BeZn$_{2}$STe$_{2}$ [P6$_{3}$mc]; r²SCAN+rVV10+SOC; harmonic mean of the directional hole effective masses 0.278 m_e
Cs$_{2}$LiIrBr$_{6}$ (cesium lithium iridium bromide) [P$\bar{3}$m1]; r2SCAN (remark: doubtful); harmonic mean of the directional hole effective masses 2.364 m_e
Sn3Ge3S4Se8, sheet; r²SCAN+D3(BJ); harmonic mean of the directional hole effective masses 0.370 m_e
ReTe2 [P-1], sheet, 1 layer; r²SCAN+D3(BJ); harmonic mean of the directional hole effective masses 1.038 m_e
Ca2AlTaO6 [P21/c]; r2SCAN (remark: doubtful); harmonic mean of the directional hole effective masses 3.570 m_e
CaSn$_{2}$Se$_{3}$ (calcium tin selenide) [C2/m]; OFR2; harmonic mean of the directional hole effective masses 0.147 m_e
HfSSe [C2/m], sheet, 3 layers; mTASK; harmonic mean of the directional hole effective masses 0.242 m_e
Li$_{4}$Tl$_{2}$Al$_{2}$Se$_{5}$S$_{3}$ [P1]; PBEsol; harmonic mean of the directional hole effective masses 0.589 m_e; energy relative to the composition-weighted average of Li$_{2}$TlAlSe$_{4}$ and Li$_{2}$TlAlS$_{4}$ in their I$\bar{4}$ forms 2.188 meV atom⁻¹